Computed values

We ran optB88-vdW on PbSiAs2 [I-42d] and found that its electronic DOS in a window of about ±0.2 eV centered on the Fermi energy is 0.030 states/eV per atom.